When Ga5 In1 N6 [P3m1] is calculated with TPSS, the mh* (harmonic average over directions) is 0.468 m₀.
We ran revTPSS on HfZr2TiO8 [I-4] (+3% uniaxial strain along [001], other dimensions held) and found that its mh* (harmonic average over directions) is 1.605 m₀.
When trigonal selenium (-1% uniaxial strain along [11-20]) is calculated with GLLB-SC (remark: doubtful), the mh* (harmonic average over directions) is 0.404 m₀. When unstrained Se (trigonal, P3121) is measured, the hole mass is 1.4 m_e (density-of-states).
When Ba2 O6 Ti1 Zr1 [P4/mmm] (-2% uniaxial strain along [001]) is calculated with GGA-PBEsol (remark: doubtful), the mh* (harmonic average over directions) is 1.259 m₀.
When Hf2 K1 La1 O6 [P4/mmm] is calculated with AM05 (remark: doubtful), the mh* (harmonic average over directions) is 1.559 m₀.
We ran GGA-PBEsol on lutetium tantalate [Cmmm] (remark: doubtful) and found that its mh* (harmonic average over directions) is 3.168 m₀.
When A-lanthanum oxide (-1.5% biaxial strain in the (11-20) plane) is calculated with GGA-PBEsol (remark: doubtful), the mh* (harmonic average over directions) is 1.504 m₀.
We ran r²SCAN on K2 O7 Zn6 [P42/mnm] (+1.5% biaxial strain in the (100) plane, other dimensions held) (remark: doubtful) and found that its mh* (harmonic average over directions) is 1.445 m₀.
When lanthanum scandate [P3m1] is calculated with DFT-LDA, the mh* (harmonic average over directions) is 2.051 m₀.
When magnesium silicon nitride [P3m1] is calculated with mBJ (remark: doubtful), the mh* (harmonic average over directions) is 1.200 m₀.
We ran SCAN on BaSrHfPbO6 [F-43m] (on the lattice of BaSrHfTiO6) (remark: doubtful) and found that its mh* (harmonic average over directions) is 0.601 m₀.
We ran DFT-LDA on W2S3Te [Pmc21] and found that its mh* (harmonic average over directions) is 0.836 m₀.
When silver bifluoride [R-3m] is calculated with GGA-PBE (remark: doubtful), the mh* (harmonic average over directions) is 4.975 m₀.
We ran DFT-LDA on Ga3 In1 O6 [R3] (+2% biaxial strain in the (0001) plane) and found that its mh* (harmonic average over directions) is 2.304 m₀, its energy relative to the unstrained structure is 10.53 meV per atom and its average in-plane stress (tensile positive) is 8.444 GPa.
When SnSiO4 [C2221] is calculated with GGA-PBE, the mh* (harmonic average over directions) is 4.090 m₀, the Voigt–Reuss–Hill shear modulus is 17.27 GPa, the Hill-averaged Young's modulus is 36.35 GPa, the longitudinal acoustic velocity (polycrystalline average) is 3.307 km s⁻¹ and the isotropic aggregate VS is 2.273 km s⁻¹.
We ran GGA-PBE on I2 Mg1 O6 [P21] (remark: doubtful) and found that its mh* (harmonic average over directions) is 3.889 m₀.